1. ZrTaC2 (R-3m): DFT (PBE) near-Fermi-level density of states (DOS, window half-width ≈ 0.2 eV) 0.282 states/eV per atom, mean Fermi speed 7.301 10⁵ m/s
2. WMo (Amm2), +1.5% uniaxial strain along [010], other dimensions held: DFT (r2SCAN) near-Fermi-level density of states (DOS, window half-width ≈ 0.2 eV) 0.467 states/eV per atom
3. BiTl (Pm-3m): PET-MAD-S 1.6 (machine-learned potential) average volume per atom 30.9 Å3/atom
4. Al<sub>2</sub>CoCu (R3m), +1% biaxial strain parallel to (10-10): MACE-MPA-0 (machine-learned potential) average volume per atom 13.4 Å3/atom